Computed values

Within r²SCAN on HSE06 geometries, Ga_Al–Cl_O in corundum (Al2O3) (charge +2, spin 1/2, about C1 symmetry, nucleus: Al with 6 O at 1.83 to 1.98 Å, 1.94 Å from the atom with the most spin) (remark: the isotropic part lacks core polarization) is found to have an isotropic component of the aluminum-27 hyperfine interaction of -13.0 MHz and a ²⁷Al dipolar hyperfine coupling b (A∥ = a_iso + 2b) of 0.67 MHz.